DFT results

A surface Ga atom (bonded to 3 N, and to O of the adsorbate; 1.6 Å below the adsorbate-free surface's top heavy atom) beside reacted MoO2Cl2 (turned into Cl2FMoO2 (with F from the slab, on F and Ga)) on GaN(10-10), with one F on each top Ga and one H on each top N (coverage 1.01 per nm²) was studied in r²SCAN ΔSCF on r²SCAN+rVV10 geometries (remark: its lab check passed, but had no case like this; other products may be lower), where its binding energy offset of the gallium 2p3/2 photoemission peak from the substrate's own peak equals 0.17 eV, its Ga 2p3/2 initial-state shift vs. the substrate line equals -0.10 eV and its Ga 2p3/2 final-state shift vs. the substrate line equals 0.27 eV.
A surface Ga atom (bonded to 5 O, and to N of the adsorbate; 1.7 Å below the adsorbate-free surface's top heavy atom) beside the adsorbed product of the step O-H* + Zr(NMe2)4 → O-Zr(NMe2)3* + HNMe2 on hydroxylated β-Ga2O3(010), with 5.8 terminal OH and 5.8 bridging OH per nm² (coverage 0.73 per nm²) was studied in r²SCAN ΔSCF on r²SCAN+rVV10 geometries (remark: its lab check passed, but had no case like this; the product may have lower forms), where its binding energy offset of the gallium 2p3/2 photoemission peak from the substrate's own peak equals -0.42 eV, its Ga 2p3/2 initial-state shift vs. the substrate line equals -0.29 eV and its Ga 2p3/2 final-state shift vs. the substrate line equals -0.13 eV.